r2SCAN ΔSCF on r2SCAN+rVV10 geometries predicts that a C atom (in C10H10LaO3; bonded to H, O and 2 C; one of 2 alike) of the adsorbed product of the step O-La(C5H5)2* + O3 → O-La(C5H5)(C5H5O3)* (earlier: LaCp3 binds at O-H and loses Cp as CpH) on (101) face of alpha-cristobalite SiO$_2$ carrying 4.9 hydroxyls per square nanometre as single silanols (coverage 0.61 per nm²) (remark: its lab check passed, but had no case like this; the product may have lower forms; less sure, as electrons probably drifted into a level that the hole pulls down) has a core-level C 1s binding energy (from the vacuum level of the adsorbate-free surface, calibrated to one measured line) of 291.31 eV.